Simulation summary

trigonal K2CuIrH6 in P-3m1 by r²SCAN => ΔH_f -0.35 eV atom⁻¹
rhombohedral CdHg3Se3Te in R3m by BEEF-vdW => computed E_gap (HOMO-LUMO) 0.000 eV
cubic Ba4PbSn3O12 in Im-3m, point defect Cr(Sn), 1 in 6 by HSE (remark: doubtful) => computed largest energy gap near the Fermi level 2.008 eV
monoclinic Nb2AsP in C2, point defect W(Nb) (site 3 of 5), 1 in 16 by TM (remark: doubtful: it includes the strain energy of another functional's geometry) => ΔE_sub 1.40 eV
Sr2NiSi3 in Pmm2, neutral Si-on-Ni antisite, 24-atom cell by HSE => average DOS within approximately ±0.4 eV of the Fermi level 0.329 states/eV per atom
orthorhombic Mn3Pt2Ni5 in Pmmm, (110) surface plane, 8.4 Å film by r²SCAN => specific surface energy 1.86 J/m^2
tetragonal Pd4Pt2AlIn in I4/mmm by GGA-PBEsol => longitudinal acoustic velocity (polycrystalline average) 4.652 km s⁻¹, speed of sound (shear waves, polycrystal) 2.195 km s⁻¹, θ_D from elastic constants 297.8 K
Mn3Ir in Pm-3m, (111) surface, 6.2 Å film by PBEsol+SOC (remark: doubtful: the cells may be in different spin or electronic states, so their differences needn't come from the stated change) => net spin moment 0.51 μB per atom
tetragonal HfCrAl6 in P4/mmm, point defect Cr(Hf) (q = 0), 32-atom cell by LDA => average DOS within approximately ±0.4 eV of the Fermi level 0.492 states/eV per atom, spin polarisation near the Fermi level 10.23 %, net spin magnetic moment per cell 5.536 μ_B, highest spin magnetic moment among all atomic sites 1.667 μ_B
orthorhombic HfPt3Pd4 in Immm, (010) surface plane, 6.0 Å film by GGA-PBEsol => average DOS within approximately ±0.2 eV of the Fermi level 1.058 states/eV per atom
monoclinic BaSr4Ca8 in C2/m by MACE-MPA-0 (machine-learned potential) => volume 47.5 Å³ per atom
hexagonal tungsten trioxide in P6/mmm, point defect Mn(W), 11.1% Mn by HISS => computed E_gap (HOMO-LUMO) 1.394 eV, net spin magnetic moment per cell 5 μ_B, highest spin magnetic moment among all atomic sites 2.577 μ_B